First-principles data

According to DFT-PBEsol, TiTaAl4 (space group Imma) (-1.5% uniaxial strain along [010]) has a density of states within about 0.4 eV of the Fermi energy of 0.457 states/eV per atom, a strain energy of 1.833 meV atom⁻¹ and a longitudinal stress in uniaxial tension (+) or compression (−) of -2.616 GPa.
At the DFT-PBE level, GeTiCSn (space group Pmm2) (+1% (001) biaxial strain) shows a first-shell C bond distance (max.) of 2.176 Å and a relative change in the (001) interplanar spacing of -0.918 %.
According to MACE-MPA-0 (machine-learned potential), Ag₄In intermetallic (space group Ccce) has a frequency of the lowest Γ-point optical mode (negative values denote imaginary frequencies) of -38.01 1/cm.
At the WC level, GdPd₂P₂ (gadolinium palladium phosphide) (space group I4/mmm) shows a maximum spin magnetic moment on a single atom of 6.883 μB.